Computed values

formula  space group  system  method  remark  result
Mn4CuAl5  P4/mmm  -  r²SCAN  -  lattice constant a 2.747 Å; unit-cell parameter c 17.67 Å
LaNi9In2  P4/mbm  (100) surface, 4.1 Å film  optPBE-vdW  -  E_vac − EF 4.77 eV
BaPtZn3  Cmc21  (1 1 0) slab, 8.1 Å thin film  MS-PBEl  -  E_vac − EF 2.27 eV
WTiMo2Te8  P-6m2  neutral point defect V_W, 48-atom simulation cell  rVV10  -  electronic density of states near the Fermi level (within about 0.4 eV) 0.452 states/eV per atom
Sr2AuZn3  Fmmm  -  r²SCAN  -  lattice constant a 8.498 Å; unit cell dimension b 9.034 Å; unit-cell parameter c 15.62 Å
Ir7Rh3  C2/m  (0 1 0) slab, 5.7 Å thin film  r²SCAN  -  electronic density of states near the Fermi level (within about 0.2 eV) 1.315 states/eV per atom
Zr2FePtAs2  I-42d  -  MACE-MPA-0 (machine-learned potential)  -  shear modulus (VRH average) 46.86 GPa; E_VRH 127.5 GPa; elastic constant C11 209.3 GPa; elastic constant C12 124.5 GPa; elastic constant C13 123.3 GPa; elastic constant C33 216.3 GPa
TaMo3Se7Cl  P1  middle pair  r²SCAN  -  electronic density of states near the Fermi level (within about 0.4 eV) 0.466 states/eV per atom
La8As3PSe4  R-3m  S substituting for Se (site 1 of 2), 1 in 8  HSE  -  electronic density of states near the Fermi level (within about 0.4 eV) 0.341 states/eV per atom
MoRu3Al2  P4/mmm  (1 0 1) slab, 8.5 Å thin film  HSE  -  E_vac − EF 4.17 eV
Ti5Sn  Cmmm  (100) surface, 6.0 Å film  PET-OMat-S (machine-learned potential)  -  surface energy per unit area 1.55 J/m²
Cu2CdGeS2Te2  Fmm2  As substituting for S, 1 in 8  N12  doubtful: it includes the strain energy of another functional's geometry  ΔE_sub 0.99 eV